First-principles data

[r2SCAN ΔSCF on r2SCAN+rVV10 geometries] bare TiN (100) substrate, N atom (bonded to 2 C and Zr) of intact adsorbed Zr(NMe2)4, surface concentration Γ = 0.86 nm⁻² (remark: its lab check passed, but had no case like this): N 1s initial-state shift vs. the substrate line = -0.04 eV